r2SCAN meta-GGA predicts that amorphous indium zinc oxide (In:Zn = 1:1 in atomic ratio) with interstitial hydrogen (charge -1, with H bonded to Zn at 1.77 Å, Zn at 1.89 Å, In at 2.03 Å, and 2.57 Å from the nearest O) (remark: a learned potential made the glass; this method's wavenumbers just missed their lab check) has a maximum harmonic vibrational wavenumber of H of 1422 1/cm and a QTAIM charge of H of -0.50 e.

r2SCAN meta-GGA gives an O atom (bonded to 1 In, 1 Ga and 1 Zn; 3.79 Å from the defect) at an O vacancy (charge 0; the missing O was bonded to 2 In and 1 Ga; nearest metals Ga at 1.7 Å, In at 1.9 Å, In at 2.7 Å, In at 3.5 Å and In at 3.6 Å) in amorphous-phase InGaZnO4 (remark: such values missed their lab check; a learned potential made the glass) a ¹⁷O C_Q of 4.81 MHz and an asymmetry parameter η of the electric field gradient tensor of 0.48.

rev-vdW-DF2 gives BHF(ads) → BF(ads) + H(ads) on the Mo(111) surface (remark: this method missed its lab check) an activation energy from the adsorbed reactant of 0.18 eV.

r2SCAN-D4//PBE0-D3(BJ) gives the gas-phase reaction SnI4 + H2S → SnI3(SH) + HI (remark: not checked against measurements) a reaction enthalpy at 298 K of 44.9 kJ mol⁻¹.

r2SCAN-D4//ωB97X-D3(BJ) predicts that bond scission in a free AlBr3(C2H4) molecule to form AlBr3 and C2H4 (remark: not checked against measurements) has a bond dissociation energy at 0 K of 0.53 eV.

r2SCAN-D4//ωB97X-D3(BJ) predicts that the gas-phase dissociative electron attachment e⁻ + InMe3(SMe2) → InMe2(SMe2) + CH3⁻ (remark: not checked against measurements) has a 0 K thermochemical threshold energy of 2.64 eV.

RPBE//r2SCAN+rVV10 gives the etch step *ZrF5 + *O + HF(g) + H2O(g) → *ZrF5-F + *O-H + H2O(g) (HF splitting its H-F bond over ZrF5 and O, with H2O as the proton's relay) on fluorinated monoclinic ZrO2(-111), with 18.0 F per nm² (1.33 nm² cell) (remark: not checked against measurements; a barrierless path may exist; a higher saddle may lie on the way; other bonds change too; the saddle covers only a later part of the step; the saddle may be that of another motion; the surface is metastable, as it has a lower form) a transition-state energy relative to the initial state of the path of 1.50 eV, a transition state energy with respect to the separated reactants of 0.68 eV and a maximum energy climb along the path through desorption, from any state to a later one of 1.68 eV.

ωB97X-D3(BJ) predicts that gaseous Al(NMe2) (name: (dimethylamido)aluminium) has an Al partial atomic charge (Hirshfeld) of 0.21 e and a q_Hirshfeld(NMe2) of -0.21 e.

scalar-relativistic LDA predicts that an isolated pair of neutral Cd atoms (lowest electronic state found, head-on collision, by centre-of-mass energy) (remark: not checked against measurements) has a distance of closest approach at 1000 eV of 0.712 angstrom and a distance of closest approach at 3000 eV of 0.515 angstrom.

LC-ωPBE-D3(BJ)/SMD//B3LYP-D4 predicts that the aqueous reaction H3PO4 + Sc(OH)2(OSc(OH)2(H2O))(H2O) → Sc(OH)2(OP(O)(OH)2)(H2O) + Sc(OH)3(H2O) (undissociated molecules at 1 mol/L in pure water, no explicit solvent) (remark: checked against only a few measurements) has a change in Gibbs energy on reaction at 25 °C of -23.9 kJ mol⁻¹.

r2SCAN molecular dynamics gives the recoil ejection of H from the surface of β-Si3N4(0001) with 6.0 Cl and 6.0 NH per nm² (kick along the outward normal to the H atom, which has 1 H-N bond to the surface and lies 1.01 Å below the highest atom, 1.50 nm² cell at 0 K, one trajectory after a recoil of 5.4 eV) a change in potential energy ΔU at t = 43.84 fs of 5.02 eV.

r2SCAN+rVV10 gives polar orthorhombic (Pca21) ZrO2 with Y on 6.25% of the cation sites and compensating vacancies on 1.56% of the O sites (clamped to the polar phase's (111) plane at 0% biaxial strain, in its own lowest orientation, one quasi-random Zr30Y2O63 cell) an effective coordination number (ECN) of Y of 6.4, an average bond distance of Y to its bonded neighbors of 2.261 angstrom, an effective coordination number (ECN) of Zr of 6.6, an average bond distance of Zr to its bonded neighbors of 2.144 angstrom, an effective coordination number (ECN) of O of 3.4 and an average bond distance of O to its bonded neighbors of 2.148 angstrom.

ωB97M-V//ωB97X-D3(BJ) predicts that the gas-phase proton-transfer reaction SiH2Cl2 + H2O2 → SiHCl2OOH + H2 has an enthalpy of reaction at 298 K of -87.7 kJ mol⁻¹, a Gibbs free energy change for the reaction at 100 °C and 1 bar of -74.0 kJ mol⁻¹, a Gibbs free energy change for the reaction at 200 °C and 1 bar of -70.8 kJ mol⁻¹, a Gibbs free energy change for the reaction at 300 °C and 1 bar of -67.9 kJ mol⁻¹ and a Gibbs free energy change for the reaction at 400 °C and 1 bar of -65.3 kJ mol⁻¹.

rev-vdW-DF2 predicts that the reaction Al(C2H5)2(hfac)* → Al(C2H5)(hfac)* + C2H5* on Al-terminated θ-CuAl2(001) (hfac: hexafluoroacetylacetonate) (remark: this method puts whole depositions too far uphill) has a reaction energy with each species adsorbed separately of -0.33 eV.

CCSD(T)//ωB97X-D3(BJ) gives the gas-phase dissociative ionization e⁻ + Si(iPr)Cl3 → SiCl3 + iPr⁺ + 2 e⁻ (remark: not checked against measurements) a 0 K thermochemical threshold energy of 11.21 eV.

optB88-vdW//r2SCAN+rVV10 predicts that the reaction Hf(NMe2)4 → Hf(NMe2)3* + NMe2* (Hf(NMe2)4 = tetrakis(dimethylamido)hafnium) on Ru(0001) with O adatoms occupying 25% of the hcp hollow sites in a (2×2) array (1.01 nm² cell) (remark: not checked against measurements) has a ΔE_rxn (separated reactants → adsorbed products, surface annealed) of -2.65 eV.

HSE06 hybrid DFT predicts that O_i in w-aluminum nitride (in its lowest form at each charge) (remark: the same atoms are lower as another defect; not checked against measurements) has an Ω_rel for q = +1 with EF at the valence-band maximum of 10.6 Å^3, a relaxation volume ΔV_rel of the +1 charge state, Fermi energy at the conduction band edge of 17.6 Å^3, a ∂E^f/∂ε_biax, (001) plane, tensile ε > 0, q = +1, EF = VBM of -130 meV/%, a strain sensitivity of the defect formation energy under [100] uniaxial tensile stress, signed minimum over orientations (q = +1, Fermi level at VBM) of -70 meV/% and a max. dE_f/dε over orientations (uniaxial stress ∥ [100], tensile ε > 0, q = +1, EF = E_VBM) of 0 meV/%.

PBEsol ΔSCF on HSE06 geometries gives a Ge atom (bonded to 4 O at 1.72 to 1.74 Å; 5.6 Å into the amorphous GeO2 from the interface) in a stack of GeO2/Ge(110) stack (remark: atoms' shifts narrowly missed their lab check; one small model of the interface; includes this model's interface dipole) a ΔBE(Ge 2p) vs. the mean in the Ge interior of 1.93 eV, an initial-state component of the Ge 2p chemical shift from the mean peak position inside the germanium of -0.04 eV and a screening contribution to the Ge 2p binding energy shift relative to the average in the interior of the Ge layer of 1.97 eV.

optB88-vdW//rev-vdW-DF2 gives the reaction Ir(EtCp)(CO)2* + O* → Ir(CO)2* + cyclo[C(CH2CH3)(O)CHCHCHCH]* on Ir(111) (remark: the same calculation in rev-vdW-DF2 missed its lab check; the saddle is only one stage's, and another may be higher; a lower path, on which other bonds change too, may exist; a much lower path may exist; DFT didn't follow the whole path) a barrier height from the separately adsorbed reactants of 1.57 eV.

r2SCAN+rVV10 gives the reaction HBr(g) → HBr(surface, split or whole) on α-Al2O3(0001) following HBr adsorption on the bare surface to θ = 10.2 nm⁻² (1.37 nm² cell) (remark: not checked against measurements; a rebuilt layer, which a real surface needn't reach) a ΔEr averaged over coverage from 0 to this value of -0.77 eV and a mean reaction energy between 7.3 nm⁻² and this coverage of 1.15 eV.

DFT-LDA gives wurtzite-type AlN with lutetium substituted on 16.7% of the cation sites (stress-free, one quasi-random Al40Lu8N48 cell) a c-axis longitudinal acoustic velocity with piezoelectric stiffening of 8.02 km s⁻¹.

scalar-relativistic r2SCAN predicts that an isolated pair of neutral H and Rb atoms (lowest electronic state found, head-on collision, by centre-of-mass energy) (remark: not checked against measurements) has a distance of closest approach at 1000 eV of 0.1751 angstrom and a distance of closest approach at 3000 eV of 0.0918 angstrom.

HISS predicts that F-decorated O vacancy near the interface of amorphous SiO2 on amorphous InGaZnO4 (0.7 Å into the amorphous InGaZnO4 from interface 2) (remark: one site in one model; a lower structure may be missing; not checked against measurements) has a binding energy with respect to atomic F (positive = exothermic binding) at EF = EV of amorphous InGaZnO4 of 1.93 eV, an energy required to remove the F atom to a free atom, with the Fermi level at midgap of amorphous InGaZnO4 of 3.70 eV and an Eb(F) at EF = EC of a-InGaZnO4 (vs. free F atom, Eb > 0 means bound) of 5.48 eV.

PBEsol on r2SCAN geometries gives Ag on Si's site in CoSi2 (space group Fm-3m) (remark: not checked against measurements) a solution energy of Ag relative to bulk Ag and bulk Si of 2.70 eV.